Simulation summary

With r2SCAN molecular dynamics, we obtain for one impact of a neutral 50 eV Ar atom on chlorinated HfO2(-111) (monoclinic) with 2.3 terminal Cl and 6.9 bridging Cl per square nanometre (straight down the normal, aimed 0.48 Å off the Cl atom sitting 1.1 Å above the top and 1.72 Å off the Hf atom sitting 0.6 Å below the top, slab at 0 K) (remark: not checked against measurements; one trajectory, not a mean) a kinetic energy of the reflected Ar of 3.01 eV, a share of its energy that the reflected Ar keeps of 6.0 %, an exit angle of the reflected Ar (from the normal) of 9 degrees and a scattering angle of the reflected Ar (from its incident direction) of 171 degrees.

Calculations on one impact of a neutral 50 eV Ar atom on free sheet of graphene (incident at 75° from the normal, on a line that passes 1.77 Å from C at the top and 1.39 Å from C at the top, slab at 0 K) with r2SCAN molecular dynamics (remark: not checked against measurements; one trajectory, not a mean) yield a kinetic energy of the reflected Ar of 45.62 eV, a share of its energy that the reflected Ar keeps of 91.2 %, an exit angle of the reflected Ar (from the normal) of 76 degrees and a scattering angle of the reflected Ar (from its incident direction) of 29 degrees.

With RPBE molecular dynamics, we obtain for one impact of a neutral 15 eV Ar atom on freestanding monolayer h-BN (incident along the normal, aimed at a point 0.1 Å from the highest B atom, on a line that passes 0.10 Å from B at the top and 1.38 Å from N at the top, slab at 0 K) (remark: not checked against measurements; one trajectory, not a mean) a kinetic energy of the reflected Ar of 1.10 eV and a share of its energy that the reflected Ar keeps of 7.3 %.

Calculations on one impact of a neutral 25 eV Ar atom on Si(100)-(2×1), with one H on each dimer atom, after adding 5.1 HF per nm² (normal incidence, aimed 0.1 Å from the highest Si atom, on a line passing 1.17 Å from an H 1.0 Å above the top and 1.29 Å from an H 0.5 Å above the top, slab at 0 K) with r2SCAN molecular dynamics (remark: not checked against measurements; one trajectory, not a mean) yield a kinetic energy of the reflected Ar of 0.35 eV, a share of its energy that the reflected Ar keeps of 1.4 %, an exit angle of the reflected Ar (from the normal) of 16 degrees and a scattering angle of the reflected Ar (from its incident direction) of 164 degrees.